First-principles data

[MACE-MPA-0 (machine-learned potential)] monoclinic ordered CaAl0.5In1.5O4 in Pm: compression modulus = 114 GPa
[SevenNet-l3i5 (machine-learned potential)] monoclinic CdNa2SeSiTe3 in Cm: compression modulus = 17 GPa
[HSE06] tetragonal Ag4Si in I-42m: compression modulus = 81 GPa
[PET-OMAD-S (machine-learned potential)] CaMgSi2Ge in Pm: compression modulus = 48 GPa
[AM05] rhombohedral AlLiO6PbSn in R3: compression modulus = 104 GPa
[PET-OMat-S (machine-learned potential)] orthorhombic LaNiPt in Imma: compression modulus = 116 GPa
[HSE06] cubic AuCaInLa in F-43m: compression modulus = 51 GPa
[PET-OMAD-S+D3(BJ) (machine-learned potential)] tetragonal magnesium gallium selenide in P-42m: compression modulus = 45 GPa
[PET-OMAD-S (machine-learned potential)] rhombohedral LaLuPS in R3m: compression modulus = 81 GPa
[PBEsol] rhombohedral ordered In0.8Al0.2Sb in R3m: compression modulus = 44 GPa
[PBEsol] tetragonal Ge2PdYZn in I-4m2: compression modulus = 111 GPa
[PET-MAD-S 1.6 (machine-learned potential)] AgBS2 in C2/m: compression modulus = 51 GPa
[PET-MAD-S 1.6 (machine-learned potential)] triclinic ordered La2Se2.5S0.5 in P-1: compression modulus = 38 GPa
[PBEsol] orthorhombic Hf6In2Mo3Tl in Cmmm: compression modulus = 134 GPa
[PBEsol] tetragonal Al2SSn in I-42d: compression modulus = 56 GPa
[r2SCAN] CaCoCu2O4 in P4/mmm (remark: doubtful): compression modulus = 109 GPa
[r2SCAN] triclinic AsBaCa8P5 in P1: compression modulus = 42 GPa
[SevenNet-0 (machine-learned potential)] CuSiAsO in R3m: compression modulus = 68 GPa
[HSE06] tetragonal PRh3Y in I4mm: compression modulus = 178 GPa
[PET-MAD-S 1.6 (machine-learned potential)] Ta3Al2Si4 in C2: compression modulus = 153 GPa
[rVV10] monoclinic ordered Sn0.5Ge0.5S in Pm: compression modulus = 27 GPa
[PBEsol] trigonal AsCuTe in P-3m1: compression modulus = 66 GPa
[PBEsol] HgSb2Se2Cl2 in C2/m: compression modulus = 20 GPa
[PET-OMAD-S (machine-learned potential)] tetragonal SbSnTi2Zr2 in I4mm: compression modulus = 109 GPa
[PBEsol] tetragonal ordered In0.2Ga0.4Al0.4P in I-4m2: compression modulus = 82 GPa
[GFN1-xTB (tight binding)] Pb6SeSTe4 in C2/m: compression modulus = 99 GPa
[PET-MAD-S 1.6 (machine-learned potential)] monoclinic HfP6Y3Zr2 in C2/m: compression modulus = 103 GPa
[PBEsol] tetragonal PPd5Ti in P4/mmm: compression modulus = 199 GPa
[MACE-MPA-0+D3(BJ) (machine-learned potential)] tetragonal AgBa2O4Sc in P4/mmm: compression modulus = 86 GPa
[PET-OMat-S (machine-learned potential)] tetragonal Ge2V2Y in I4/mmm: compression modulus = 118 GPa
[PBEsol] orthorhombic CuMoRh2 in Pmmm: compression modulus = 264 GPa
[PBEsol] orthorhombic Pt3Sc2Ti in Immm: compression modulus = 158 GPa